Simulation summary

## As3Ti5 [Pnma]
r2SCAN results
theoretical density: 6.03 g/cm3
energy above the lowest-energy combination of other phases: 24 meV per atom
cohesive energy (E_coh): 4.98 eV atom⁻¹
DOS at the Fermi level: 0.72 per eV per atom

## GeP4SnZn2 [I-4]
r²SCAN+rVV10 results
theoretical density: 4.40 g/cm3
energy above the lowest-energy combination of other phases: 7 meV per atom
cohesive energy (E_coh): 3.40 eV atom⁻¹